Computed values

| Formula | Symmetry | System | Method | Remark | Result |
|---|---|---|---|---|---|
| Ge(100)-(2×1), with one H on each dimer atom | - | etch step (*Ge)2(*GeH)Ge(NH2) + HCl(g) → (*Ge)2GeCl(NH2) + *GeH2 (HCl breaking the Ge-Ge dimer bond), 1.28 nm² cell | transition-state theory on HSE06-D3(BJ)//r2SCAN+rVV10 with a ωB97M-V cluster correction | r2SCAN+rVV10 missed its lab check on barriers; a higher saddle may lie on the way; a proton is already shared or passed in the adsorbed state | log₁₀[k(25 °C)/s⁻¹] for reaction from the adsorbed complex -17.5; log₁₀[k(250 °C)/s⁻¹] for reaction from the adsorbed complex -4.2; log₁₀[k(600 °C)/s⁻¹] for reaction from the adsorbed complex 2.9 |
| α-quartz SiO2 | P3221 | Zr on Si's site next to interstitial F, charge 0, spin 1/2, about C1 symmetry, nucleus: Si with 4 O at 1.60 to 1.62 Å, 4.58 Å from the atom with the most spin | r2SCAN on HSE06 geometries | - | integrated spin magnetization in the atom's Voronoi volume -0.001 electrons |